Calculated properties

According to r2SCAN meta-GGA, Ga2Al2N3P (P3m1) (remark: without LO-TO splitting) has a highest phonon wavenumber at q = 0 (without LO–TO splitting) of 743 1/cm.

At the DFT-LDA level, L12 Pt3In (Pm-3m) (remark: without LO-TO splitting) shows a highest phonon wavenumber at q = 0 (without LO–TO splitting) of 195 1/cm.

According to HSE06 hybrid DFT, MAX-phase GaMo2C (+2% (0001) biaxial strain, out-of-plane dimension fixed) (remark: without LO-TO splitting) has a highest phonon wavenumber at q = 0 (without LO–TO splitting) of 601 1/cm.

At the DFT (PBEsol) level, AlNaS2 (I-4m2, No. 119) (remark: without LO-TO splitting) shows a highest phonon wavenumber at q = 0 (without LO–TO splitting) of 507 1/cm.

At the r2SCAN meta-GGA level, Bi2InAu3 (I4/mmm, No. 139) (remark: without LO-TO splitting) shows a highest phonon wavenumber at q = 0 (without LO–TO splitting) of 118 1/cm.

At the PET-MAD-S 1.6+D3(BJ) (machine-learned potential) level, Mg2Cd2HgSeTe4 (Cm) (-3% biaxial strain in the (010) plane) (remark: without LO-TO splitting) shows a highest phonon wavenumber at q = 0 (without LO–TO splitting) of 301 1/cm.

At the DFT (PBEsol) level, Al2Zn3Te6 (R3, No. 146) (remark: without LO-TO splitting) shows a highest phonon wavenumber at q = 0 (without LO–TO splitting) of 311 1/cm.

According to DFT (PBEsol), Cu2SiS3 (Imm2, No. 44) (remark: without LO-TO splitting) has a highest phonon wavenumber at q = 0 (without LO–TO splitting) of 545 1/cm.